crystal	case	functional	remark	result
(10-10) α-quartz SiO₂ bearing 7.6 vicinal OH groups per nm²	etch step (*O)SiF3 + HF(g) + H2O(g) → *OH + H2O(g) + SiF4(g) (HF breaking the last Si-O back bond, with H2O as the proton's relay; once the site has reacted with 2 HF), simulation cell of 1.31 nm²	r2SCAN+rVV10	this method missed its lab check on barriers; a higher saddle may lie on the way; a lower path may exist; the saddle covers only a later part of the step	activation barrier (from the adsorbed state) 1.25 eV; transition-state energy (relative to the separated reactants) -0.14 eV
H-passivated GaN(000-1)	reaction Zn(C2H5)2(g) + H* → ZnC2H5* + C2H6(g) (exchange with a surface group; the molecule's C atom bonds to the surface group's H atom, and the rest of the molecule stays on the surface) at a surface N atom, H adatoms at 0.75 per surface atom, 1.05 nm² cell	RPBE//r2SCAN+rVV10	not checked against measurements	activation barrier (from the adsorbed state) 1.13 eV; transition-state energy (relative to the separated reactants) 1.19 eV; reverse barrier (from the adsorbed products) 1.25 eV; overall barrier (largest rise from any state to a later one, desorption included) 1.19 eV
amorphous-phase La₂Si₂O₇	reaction La-O + NH3 → La-NH2 + H-O of one molecule with one La-O bond, bond with the minimum transition-state energy among those sampled	rev-vdW-DF2 on r2SCAN+rVV10 geometries	barely checked against measurements; a learned potential made the glass; probably about 0.2 eV too low, to judge by coupled cluster on molecules; the search is unsure in glasses with a metal; the attacked bond doesn't fully break	activation barrier (from the molecule's lowest state beside the bond) 1.04 eV
bare InAs(001)-β2(2×4)	reaction Ga(CH3)3(g) → Ga(CH3)2* + CH3* (dissociative adsorption; Ga(CH3)2 goes to the As atom and CH3 to the In atom) at a threefold atom at the trench's edge and the dimer atom that it bears (bare In and bare As), A = 2.96 nm² per surface cell	HSE06-D3(BJ)//r2SCAN+rVV10	r2SCAN+rVV10 missed its lab check on barriers	activation barrier (from the adsorbed state) 0.00 eV; transition-state energy (relative to the separated reactants) -0.92 eV; reverse barrier 0.46 eV; overall barrier (largest rise from any state to a later one) 0.00 eV
otherwise clean Ge(001)-2×1	reaction F* + H* → HF(g) (recombinative desorption) at facing atoms of two dimer rows (Ge-F and Ge-H), 2.56 nm² cell	rev-vdW-DF2//r2SCAN+rVV10	r2SCAN+rVV10 missed its lab check on barriers	activation barrier 1.44 eV; reverse barrier (from the adsorbed products) 0.72 eV
(2×1)-reconstructed Si₀.₅Ge₀.₅(100) surface with each dimer atom terminated by one hydrogen atom	etch step (*Ge)2(*SiH)Ge• + CH2F2(g) → (*Ge)2(*SiH)GeF + CH2F(g) (the dangling bond taking F from CH2F2), simulation cell of 1.22 nm²	r2SCAN+rVV10	this method missed its lab check on barriers; one random arrangement of the alloy; semilocal DFT tends to lower or remove radicals' barriers	activation barrier (from the adsorbed state) 1.22 eV; transition-state energy (relative to the separated reactants) 1.00 eV; reverse barrier (from the adsorbed products) 0.97 eV; overall barrier (largest rise from any state to a later one, desorption included) 1.22 eV
β-Si₃N₄(0001) slab capped with 6.0 NH₂/nm² and 6.0 NH/nm²	etch step (*N)2(*NH)Si(OCH3) + HF(g) + H2O(g) → (*N)2SiF(OCH3)···*NH2 + H2O(g) (HF adding across the Si-N back bond (to *NH), with H2O as the proton's relay), simulation cell of 1.50 nm²	HSE06-D3(BJ)//r2SCAN+rVV10 with a CCSD(T) cluster correction	r2SCAN+rVV10 missed its lab check on barriers	activation barrier (from the adsorbed state) 1.43 eV; transition-state energy (relative to the separated reactants) 0.14 eV; overall barrier (largest rise from any state to a later one, desorption included) 1.68 eV
clean GaAs(111)A-2×2	reaction AsH2C(CH3)3(g) → AsHC(CH3)3* + H* (dissociative adsorption; AsHC(CH3)3 goes to the Ga atom and H to the As atom) at two bonded surface atoms (bare Ga and bare As), 1.66 nm² cell	RPBE//r2SCAN+rVV10	r2SCAN+rVV10 missed its lab check on barriers	activation barrier (from the adsorbed state) 1.20 eV; transition-state energy (relative to the separated reactants) 1.24 eV; reverse barrier 0.98 eV; overall barrier (largest rise from any state to a later one) 1.24 eV
amorphous AlF₃ model	ligand transfer F* + Hacac → acac* + HF, which hands acac to a top Al atom (originally bonded to 5 F), surface area of 1.39 nm² per cell	HSE06-D3(BJ)//r2SCAN+rVV10	r2SCAN+rVV10 missed its lab check on barriers; a higher saddle may lie on the way; a lower path may exist; one site of one small amorphous model; the barrier may be largely the molecule's release from another site	activation barrier (from the adsorbed state) 1.55 eV; transition-state energy (relative to the separated reactants) -0.53 eV; reverse barrier (from the adsorbed products) 0.57 eV
bare α-Al2O3(0001)	reaction WCl5 → WCl4* + Cl* (dissociative adsorption), 1.37 nm² cell	r2SCAN+rVV10	this method missed its lab check on barriers	activation barrier (from the adsorbed state) 0.22 eV; transition-state energy (relative to the separated reactants) -2.93 eV; reverse barrier 0.36 eV
uncovered Ta(110) surface	reaction SiH2Cl2 → SiH2Cl* + Cl* (dissociative adsorption), A = 1.23 nm² per surface cell	r2SCAN+rVV10	this method missed its lab check on barriers; no saddle was found	activation barrier (from the start of the path) 0.00 eV
Si(100)-(2×1):H with one H on each dimer atom	etch step Cl2(g) → Cl (held as an anion, near the surface but with no covalent bond to it) + Cl (on its neighbour Si), with the surface's Si-Si parted (the first reaction of Cl2 near the Si-Si back bond of (*Si)2(*SiH)SiCl), surface area of 1.18 nm² per cell	RPBE//r2SCAN+rVV10	r2SCAN+rVV10 missed its lab check on barriers; a lower path may exist; a structure isn't fully relaxed; another bond may react more easily	activation barrier (from the adsorbed state) 0.81 eV; transition-state energy (relative to the separated reactants) 0.93 eV; reverse barrier 0.61 eV; overall barrier (largest rise from any state to a later one) 0.93 eV
amorphous HfOF2	ligand transfer F* + SiCl2(CH3)2 → Cl* + SiFCl(CH3)2, which hands Cl to a top Hf atom (originally bonded to 6 F), 1.39 nm² cell	r2SCAN+rVV10	this method missed its lab check on barriers; one site of one small amorphous model; the barrier may be largely the molecule's release from another site	activation barrier (from the adsorbed state) 0.98 eV; transition-state energy (relative to the separated reactants) 0.12 eV; reverse barrier (from the adsorbed products) 0.87 eV
hydroxylated m-HfO₂ ((-111)) with surface densities of 2.3 terminal OH, 2.3 bridging OH and 2.3 H₂O per nm²	reaction O-H* + AlMe3 → O-AlMe2* + CH4 (first ligand exchange), A = 1.31 nm² per surface cell	HSE06-D3(BJ)//r2SCAN+rVV10	r2SCAN+rVV10 missed its lab check on barriers; other bonds change too	activation barrier (from the adsorbed state) 0.52 eV
ZnO(10-10) (wurtzite, P6_3mc, bare surface)	ligand transfer O* + GeF4 → O-GeF3* + F*, which hands F to a top Zn atom (originally bonded to 3 O), surface area of 1.34 nm² per cell	rev-vdW-DF2//r2SCAN+rVV10	not checked against measurements; a higher saddle may lie on the way; the saddle covers only a later part of the step	activation barrier (from the adsorbed state) 0.69 eV; transition-state energy (relative to the separated reactants) -1.44 eV
Pd(111) with 1.0 Br per nm² on its terrace	etch step *Pd + *Br → PdBr(g) (the Pd is an adatom, and takes Br from the terrace), 1.05 nm² cell	RPBE//r2SCAN+rVV10	not checked against measurements; a higher saddle may lie on the way; its electronic state is in doubt	activation barrier 0.15 eV; reverse barrier (from the adsorbed products) 0.12 eV
bare NiO(100)	etch step PF3(g) → F (on 1 Ni) + PF2 (on 1 O), which forms POF2, where the POF2 is held as an anion (PF3 breaking its P-F bond), 1.38 nm² cell	RPBE//r2SCAN+rVV10	not checked against measurements; no Hubbard U	activation barrier (from the start of the path) 1.00 eV; transition-state energy (relative to the separated reactants) 0.84 eV; reverse barrier (from an intermediate) 0.40 eV; overall barrier (largest rise from any state to a later one) 1.00 eV
fivefold site of ScF₃(100)	ligand transfer F* + HCOOH → HCOO* + HF, which hands HCOO to a top Sc atom (originally bonded to 5 F), surface area of 1.62 nm² per cell	ωB97M-V//r2SCAN+rVV10	r2SCAN+rVV10 missed its lab check on barriers; a lower path may exist	activation barrier (from the adsorbed state) 1.72 eV; transition-state energy (relative to the separated reactants) -0.10 eV; reverse barrier (from the adsorbed products) 1.38 eV
otherwise uncovered (110) surface of GaSb	reaction C2H5* → H* + C2H4(g) (β-hydride elimination; the group's β H atom goes to a surface Sb atom that is three or more bonds from its site) at two bonded surface atoms (Ga-C2H5 and bare Sb), A = 1.58 nm² per surface cell	rev-vdW-DF2//r2SCAN+rVV10	not checked against measurements	activation barrier 1.89 eV; reverse barrier (from the adsorbed products) 0.05 eV
amorphous-phase InGaZnO₄	reaction Ga-O + H2O → Ga-OH + H-O of one molecule with one Ga-O bond, representative Ga–O bond of 1.87 Å, attacked Ga 5-coordinated by O, leaving O bonded to 1 Ga, 2 Zn and 1 In at 103°, 106° and 131° to the bond	r2SCAN on r2SCAN+rVV10 geometries	barely checked against measurements; a learned potential made the glass; other bonds change too; probably about 0.2 eV too low, to judge by coupled cluster on molecules; the search is unsure in glasses with a metal; includes the molecule's move from another atom, where it may react more easily; the attacked bond doesn't fully break	activation barrier (from the molecule's lowest state beside the bond) 1.19 eV
H-passivated AlN(0001)	reaction H2O(g) + H* → OH* + H2(g) (exchange with a surface group; the molecule's H atom bonds to the surface group's H atom, and the rest of the molecule stays on the surface) at a surface Al atom, H adatoms at 0.75 per surface atom, 1.00 nm² cell	RPBE//r2SCAN+rVV10	not checked against measurements; a higher saddle may lie on the way; the saddle covers only a later part of the step; the saddle may be that of another motion	activation barrier (from the adsorbed state) 0.38 eV; transition-state energy (relative to the separated reactants) -1.10 eV
unpassivated InP(110) surface	etch step CH3Cl(g) → CH3 (on 1 P) + Cl (on 1 In) (CH3Cl breaking its C-Cl bond), surface area of 1.47 nm² per cell	HSE06-D3(BJ)//r2SCAN+rVV10	not checked against measurements	activation barrier (from the adsorbed state) 0.67 eV; transition-state energy (relative to the separated reactants) 0.04 eV; reverse barrier 1.92 eV
uncovered Co(0001) surface	reaction Ni(CO)4 → Ni(CO)3* + CO* (dissociative adsorption), A = 0.84 nm² per surface cell	RPBE//r2SCAN+rVV10	r2SCAN+rVV10 missed its lab check on barriers	activation barrier (from the adsorbed state) 0.02 eV; transition-state energy (relative to the separated reactants) -1.20 eV; reverse barrier 0.39 eV
amorphous-phase TiO₂	reaction Ti-O + CH3OH → Ti-OCH3 + H-O of one molecule with one Ti-O bond, local geometry of one site selected for a low transition state: Ti–O 1.84 Å, Ti–O–Ti 101°, 6 O nearest neighbours at the attacked Ti, 2 Ti at the leaving O	PBE0-D3(BJ) on r2SCAN+rVV10 geometries	barely checked against measurements; a learned potential made the glass; other bonds change too; probably about 0.2 eV too low, to judge by coupled cluster on molecules; the search is unsure in glasses with a metal	activation barrier (from the molecule's lowest state beside the bond) 0.27 eV
hydroxylated β-Ga2O3(010), with 5.8 terminal OH and 5.8 bridging OH per nm²	reaction O-InEt2* + H2O → O-InEt(OH)* + C2H6 (co-reactant's ligand exchange; following O-H* + InEt3 → O-InEt2* + C2H6; the grafted In is bonded to one O and two OH of the surface), 1.37 nm² cell	HSE06-D3(BJ)//r2SCAN+rVV10	r2SCAN+rVV10 missed its lab check on barriers; a higher saddle may lie on the way; a lower path may exist; the saddle covers only a later part of the step	activation barrier (from the adsorbed state) 1.09 eV; transition-state energy (relative to the separated reactants) 0.30 eV